Formula	Space group	Theory	Formation energy [eV/atom]
Heusler HfCo2Sn	Fm-3m	PBEsol	-0.45